DFT results

crystal; symmetry; system; method; result; measured
La₃ScMo₈Al₁₆; #139; -; DFT (r2SCAN); "shear modulus 81 GPa; Young's modulus 201 GPa"; -
Ba₃Al₁₂S₂₀(010) slab; #4; -; DFT (r2SCAN); surface energy 0.4 J/m2; -
As2S9; R32; -; r²SCAN+rVV10, without spin-orbit coupling, over all directions; mean electron mass 0.55 m_e; -
Ta3Sn2C2; R-3m; -; DFT (r2SCAN); energy of formation -0.4 eV/atom; -
ScZr2N4; I-42d; -; DFT (r2SCAN); volume 11 Å³/atom; -
Ti₃VC₃N; #47; -; DFT (r2SCAN); calculated band gap 0.0 eV; -
CsScTe₃; #9; -; r²SCAN+rVV10; net moment 0.0 μB/atom; -
BTe; C2/m; -; DFT (r2SCAN); "density 5.13 g/cm³; energy above competing phases 101 meV/atom; cohesive energy 4.13 eV/atom"; -
Ba₂CaAs₂; #14; -; r²SCAN+rVV10; volume 35 Å³/atom; -
Ca₂MnO₄; #55; -; hybrid DFT (HSE06); calculated band gap 2.9 eV; -
Pt₄Si₇; #215; -; DFT (r2SCAN); energy of formation -0.4 eV/atom; -
L21 Ni₂HfAl; -; -; DFT (r2SCAN); "shear modulus 50 GPa; Young's modulus 136 GPa"; -
ordered Sc₂Se₀.₅S₂.₅(101) slab; #12; -; DFT (r2SCAN); surface energy 0.6 J/m2; -
Lu₂ReRu₃(112̄2) slab; #194; -; DFT (r2SCAN); surface energy 2.2 J/m2; -
hexagonal WSi₂; #180; -; r²SCAN+rVV10; energy of formation -0.3 eV/atom; WSi2 (I4/mmm): formation enthalpy = -94.1 kJ/mol (298 K)
MnSi₂; #139; -; DFT (r2SCAN); "shear modulus 140 GPa; Young's modulus 331 GPa"; -
ScZrFe₃Al; #186; -; DFT (r2SCAN); "shear modulus 77 GPa; Young's modulus 189 GPa"; -
GdAg₈CuHg₁₄Ga₈S₃₂; #81; -; DFT (r2SCAN); calculated band gap 0.4 eV; -
rocksalt ScSe; -; -; DFT (r2SCAN); "shear modulus 45 GPa; Young's modulus 116 GPa"; -
Rb3BAs2; Immm; -; hybrid DFT (HSE06); calculated least direct gap 2.36 eV; -
ZrAuIn; #216; -; DFT (LDA); calculated band gap 0.5 eV; -
Sc6PtCu26Al3; P-4m2; (001) surface; DFT (r2SCAN); surface energy 1.8 J/m2; -
HoPd₂Ge; #62; -; DFT (r2SCAN); bulk modulus 131 GPa; -
Cu₂TaNiTe₄(001) slab; #42; -; learned potential, on a structure that it relaxed and DFT didn't; adsorption energy of CO by a learned potential, on a structure that it relaxed and DFT didn't -1.65 eV; -